{"compound": "InPt₂Np₂", "space_group": "P4/mbm", "method": "r2SCAN+SOC", "remark": "not the ground state", "net moment [μB/atom]": 1.42}
{"compound": "Fe3Ni4Ga", "space_group": "I4/mmm", "system": "(100) surface, 8.8 Å film", "method": "PBEsol", "net moment [μB/atom]": 1.23}
{"compound": "beta-Co", "system": "(111) surface, film 6.0 angstroms in thickness", "method": "PBEsol", "net moment [μB/atom]": 1.65}
{"compound": "Cu₂PtCo", "space_group": "I4/mmm", "system": "(100) surface, film 3.6 angstroms in thickness", "method": "PBEsol+SOC", "net moment [μB/atom]": 0.60}
{"compound": "KRhF6", "space_group": "R-3", "system": "(11-20) surface, 11.2 Å film", "method": "HSE12s", "net moment [μB/atom]": 0.25}
{"compound": "NiPt₃", "space_group": "R3̄m", "method": "PBEsol", "net moment [μB/atom]": 0.31}
{"compound": "CmCl₃", "space_group": "P6₃/m", "system": "(0001) surface, film 6.2 angstroms in thickness", "method": "HSE06", "net moment [μB/atom]": 1.75}
{"compound": "TiSrF₆", "system": "(110)-oriented film, around 9 Å in thickness, indices relative to the ordered structure's axes, outermost F exchanged for H", "method": "HSE06", "net moment [μB/atom]": 0.00}